Oxygen incorporated on the nitrogen sublattice (O_{N}) in In5AlNP5 [P1, No. 1] (site fraction 1/4) was studied in DFT-HSE06 (remark: doubtful: it includes the strain energy of another functional's geometry), where its substitution energy equals -2.55 eV.

Within r2SCAN+rVV10, a sheet of SnGeSe3 [P21/c] (1 layer) is found to have a cleavage energy of 0.34 J/m².

A neutral magnesium vacancy (V_{Mg}) in MgY4Ga3 [P4/mmm, No. 123] (vs. pure elements, 32 atoms/cell) was studied in DFT-r2SCAN, where its formation energy equals 0.29 eV.

Within DFT-HSE06, the (001) surface plane of CsAuSe2S [C2/c, No. 15] (3.5 Å thin film) is found to have an ionization potential of 5.31 eV.

Within DFT-PBEsol, the (100) surface of Pd8SnAs2 [P-1] (13.4 Å film) is found to have a surface energy of 1.32 J/m².

The (11-20) surface plane of Rb2LiCoCl6 [P-3m1, No. 164] (10.3 Å thin film) was studied in r2SCAN+rVV10, where its surface energy equals 0.32 J/m².

Within TASK, Cr2Ga [I4/mmm] is found to have a density of states within about 0.4 eV of the Fermi level of 0.691 states/eV per atom.

CsK2Cu3Sb2 [R-3m, No. 166] was studied in revPBE0, where its calculated widest gap near the Fermi level equals 2.472 eV and its calculated gap between filled and empty levels equals 2.472 eV.

Pt9LiAg2 [P-3m1, No. 164] was studied in DFT-r2SCAN, where its density of states within about 0.4 eV of the Fermi level equals 0.733 states/eV per atom and its energy of mixing from Pt3Ag and Pt3Li in the Pm-3m structure equals 12.55 meV/atom.

Cu6SbAsSe8 [Amm2] was studied in mBEEF, where its density of states within about 0.4 eV of the Fermi level equals 0.511 states/eV per atom.

Ti3Ni5 [P4/mmm] was studied in DFT-HSE06, where its density of states within about 0.2 eV of the Fermi level equals 0.380 states/eV per atom.

A nanosheet of MnRhCl6 [C2, No. 5] (1L nanosheet) was studied in MS-PBEl, where its ionization potential equals 6.55 eV.

The (0001) surface plane of cadmium oxide (CdO) [P63/mmc, No. 194] (11.8 Å thin film) was studied in WC (remark: doubtful: it includes the strain energy of another functional's geometry), where its surface energy equals 0.55 J/m². In experiments on CdO (Fm-3m), the mean surface energy is 0.5 J/m² (rough surface enthalpy from heat of dissolution of powder, heat of solution calorimetry).

ZrNbW4Cr2N4 [I4mm, No. 107] was studied in OFR2 (remark: doubtful: it includes the strain energy of another functional's geometry), where its energy of mixing from NbW2CrN2 and ZrW2CrN2 in the P4mm structure equals 0.063 meV/atom.

Within mTASK, a neutral Co-on-S antisite in CoPS [Pmn21] (24-atom cell) is found to have a net spin moment of the cell of 3 μB and a largest spin moment on one atom of 2.319 μB.

Within AM05, a neutral palladium vacancy (V_{Pd}) in Zr3Pd2In [P4/mmm, No. 123] (simulation box of 24 atoms) is found to have a density of states within about 0.4 eV of the Fermi level of 0.970 states/eV per atom.

Se substituting for Cl in H4MnO2Cl2 [C2/m] (1 in 8) was studied in DFT-PBEsol (remark: not the ground state), where its net spin moment of the cell equals 19 μB and its largest spin moment on one atom equals 4.448 μB.

Within mBEEF, silver incorporated on the copper sublattice (Ag_{Cu}) in Zr3NiCu2Al3 [P31m, No. 157] (site fraction 1/6) (remark: doubtful: it includes the strain energy of another functional's geometry) is found to have a substitution energy of 0.56 eV.

Within DFT-HSE06, the (010) surface plane of InAl2P2As [Cm, No. 8] (8.0 Å thin film) is found to have an electron affinity of 3.92 eV.

The (101) surface plane of SrNi4Ga2 [I4/mcm, No. 140] (13.1 Å thin film) was studied in MS0, where its density of states within about 0.2 eV of the Fermi level equals 0.743 states/eV per atom.

Within DFT-HSE06, a (101) film of VCr4Al (about 8 Å thick, with W for the outermost Cr) is found to have a calculated band gap of 0.00 eV.

Li3TaNb2Co3Al3 [Imm2] was studied in r2SCAN+rVV10 (remark: doubtful), where its mean electron effective mass equals 0.33 electron masses.

Within optPBE-vdW, a neutral Se vacancy in Ta3WS6Se2 [Imm2] (24-atom cell, from the pure elements) (remark: doubtful: it includes the strain energy of another functional's geometry) is found to have a formation energy of 2.01 eV.

Within HSEsol, a neutral zirconium vacancy (V_{Zr}) (site 2 of 2) in a sheet of HfZr2S3Se3 (simulation box of 27 atoms) is found to have a calculated widest gap near the Fermi level of 2.147 eV and a calculated gap between filled and empty levels of 2.147 eV.

Ru substituting for Pd in PdAl [P213] (1 in 16) was studied in DFT-r2SCAN, where its lattice constant a equals 4.862 Å, its mean distance from the doped site to its 13 nearest neighbours equals 2.768 Å and its change in volume per atom equals -0.186 %.

Within DFT-HSE06, a neutral silicon vacancy (V_{Si}) (next to 1 C) in Si3CGe2 [C2221, No. 20] (simulation box of 24 atoms) is found to have a calculated gap between filled and empty levels of 0.000 eV.

The (110) surface of TiV3 [Cmcm] (9.9 Å film) was studied in rVV10, where its density of states within about 0.2 eV of the Fermi level equals 1.523 states/eV per atom.

half-Heusler MgCuSb was studied in DFT-r2SCAN, where its lattice constant a equals 6.187 Å, its density equals 5.879 g/cm³, its mean distance to the nearest neighbour equals 2.679 Å and its shortest distance between two atoms equals 2.679 Å. As measured, it has a = 6.164 Å (cubic).

Within DFT-PBEsol, Hg3Zn5S8 [Pm, No. 6] is found to have a calculated widest gap near the Fermi level of 0.718 eV and a calculated gap between filled and empty levels of 0.718 eV.

Within DFT-HSE06, ZrTi3Si4O16 [C2, No. 5] is found to have a calculated band gap of 4.07 eV.

Within r2SCAN-L, Se substituting for Al in delafossite CuAlO2 [R-3m] (1 in 7) is found to have a net spin moment of the cell of 0.999 μB and a largest spin moment on one atom of 0.390 μB.

Strontium incorporated on the barium sublattice (Sr_{Ba}) in BaLaTe2 [R3m, No. 160] (site fraction 1/7) was studied in DFT-r2SCAN, where its density of states within about 0.4 eV of the Fermi level equals 0.522 states/eV per atom.